CuPdGaO4 (copper palladium gallium oxide) (Imma, #74) by r2SCAN shifted to the HSE06 gap => long-wavelength refractive index 3.55, electronic dielectric constant 12.6, RI at 589 nm 3.94, Δn (long-wavelength limit) 0.702, birefringence at 589 nm 1.335, energy at which direct absorption first reaches 1 per micrometre 1.15 eV